crystal; symmetry; system; theory; result
Ti2Rh6B; No. 225; Ti-site Ta, 1 in 8; PBEsol; electronic density of states near the Fermi level (within about 0.4 eV) 0.522 states/eV per atom
LaRh6Se8; R-3; neutral Se vacancy (3-fold site), 30-atom cell; PBEsol; electronic density of states near the Fermi level (within about 0.4 eV) 0.547 states/eV per atom
nickel(II) aluminate (NiAl2O4); No. 141; Al-site Cu, 1 in 8; MGGAC; "electronic density of states near the Fermi level (within about 0.4 eV) 0.100 states/eV per atom; electron spin polarization in an energy window around EF -99.21 %; net spin magnetic moment per cell 10 μB; max. atomic spin moment ms 1.806 μB"
LaPtAs; No. 194; neutral missing La atom, 24-atom cell; r2SCAN; electronic density of states near the Fermi level (within about 0.4 eV) 0.385 states/eV per atom
TaW2S5Se; No. 8; S-site P (site 3 of 3), 5% P; BEEF-vdW; electronic density of states near the Fermi level (within about 0.4 eV) 0.439 states/eV per atom
TaWMo2N4; C2; neutral N vacancy (next to 3 Mo, 2 Ta and 1 W), 24-atom cell; rev-vdW-DF2; electronic density of states near the Fermi level (within about 0.4 eV) 0.424 states/eV per atom
Y2TiInN; P4/mmm; V substituting for Ti, 16.7% V; r²SCAN+D3(BJ); "electronic density of states near the Fermi level (within about 0.4 eV) 0.411 states/eV per atom; electron spin polarization in an energy window around EF 9.46 %; net spin magnetic moment per cell 11.42 μB; max. atomic spin moment ms 2.062 μB"
Ca3Pd2; No. 127; neutral interstitial B atom, 30-atom cell; vdW-DF3-opt2; electronic density of states near the Fermi level (within about 0.4 eV) 0.492 states/eV per atom